First-principles data

- α-cristobalite SiO2(101) with 4.9 single silanols per nm², band of the scissor of CH2 bonded to C and N (mixed with the antisymmetric deformation of CH3 bonded to C; 2 modes per cell) at the reacting site after the step O-SiMe3* + SiH2(NEt2)2 → O-SiH2(NEt2)* + SiMe3(NEt2) (earlier: SiMe3(NMe2) binds at O-H and loses NMe2 as HNMe2), 1.6 nm² cell: DFT (PBEsol) (remark: not checked against measurements; the product may have lower forms) per-cell infrared absorption intensity for light polarized normal to the surface 1.2 km/mol
- surface-fluorinated monoclinic HfO₂(001) bearing 7.6 bridging fluorine atoms per square nanometer, O atom (bonded to N, and to Hf of the surface) of intact adsorbed N2O, coverage 0.95 per nm²: HSE06 ΔSCF on r²SCAN+rVV10 geometries (remark: not checked against measurements; one of several forms of this termination; the surface is metastable, as it has a lower form) ΔBE(O 1s) vs. O bonded to N in N₂O(g) -0.17 eV